r²SCAN on HSE06 geometries run on HfZrO4 (No. 7), complex formed by substitutional C on the O site and substitutional Al on the Hf site (CO–AlHf), polar orthorhombic phase, Hf and Zr in alternate (001) planes, charge 0, spin 1/2, on the O site with 2 Hf and 1 Zr at a mean 2.11 Å, about C1 symmetry, nucleus: Zr with 7 O at 2.03 to 2.78 Å and 1 C at 2.31 Å, 2.31 Å from the atom with the most spin (remark: the isotropic part lacks core polarization; in a test radical the isotropic part was over 25% off the all-electron value) finished: axial hyperfine parameter b of ⁹¹Zr (defined by A∥ = a + 2b) = -0.66 MHz
PBEsol on HSE06 geometries run on monoclinic ZrO2 (No. 14), complex formed by an interstitial F atom and substitutional F on the O site (F_i–F_O), charge +1, spin 1/2, on the O site with 3 Zr at a mean 2.09 Å, about C1 symmetry, nucleus: Zr with 7 O at 2.06 to 2.27 Å, 2.16 Å from the atom with the most spin (remark: the isotropic part lacks core polarization) finished: axial hyperfine parameter b of ⁹¹Zr (defined by A∥ = a + 2b) = -0.42 MHz